DFT results

PH3 on am-SiO2 with a surface Si-CH3 concentration of 4.1×10¹⁴ cm⁻², non-dissociative adsorption, θ = 0.69 nm⁻² by r2SCAN+rVV10 (remark: one small patch, and a learned potential made the glass) -> slab deformation energy 0.00 eV, adsorbate preparation energy 0.00 eV, adsorbate-surface interaction energy relative to the deformed fragments -0.30 eV, adsorption energy contribution from nonlocal vdW correlation -0.18 eV, change in zero-point energy upon adsorption 0.03 eV, highest normal-mode wavenumber of the adsorbate in the harmonic approximation 2412 cm^-1
ZnMe2 adsorbed on Si(100)-(2×1), with one Cl on each dimer atom, non-dissociative adsorption, θ = 0.85 nm⁻² by r2SCAN+rVV10 (remark: at best metastable, as a reacted form is lower in r2SCAN+rVV10) -> slab deformation energy 0.00 eV, adsorbate preparation energy 0.00 eV, adsorbate-surface interaction energy relative to the deformed fragments -0.30 eV, adsorption energy contribution from nonlocal vdW correlation -0.19 eV
atomic H adsorbed on hydroxylated α-Al2O3(0001), with 5.1 terminal OH and 5.1 bridging OH per nm², 0.73 adsorbates per nm² by r2SCAN+rVV10 -> slab deformation energy 0.08 eV, adsorbate-surface interaction energy relative to the deformed fragments -0.32 eV, adsorption energy contribution from nonlocal vdW correlation -0.05 eV, change in zero-point energy upon adsorption 0.10 eV, highest normal-mode wavenumber of the adsorbate in the harmonic approximation 744 cm^-1
RuCp2 adsorbed on Ru(0001), with a quarter layer of O in hcp hollows (2×2), non-dissociative adsorption, θ = 0.99 nm⁻² by r2SCAN+rVV10 -> slab deformation energy 0.04 eV, adsorbate preparation energy 0.39 eV, adsorbate-surface interaction energy relative to the deformed fragments -1.50 eV, adsorption energy contribution from nonlocal vdW correlation -0.69 eV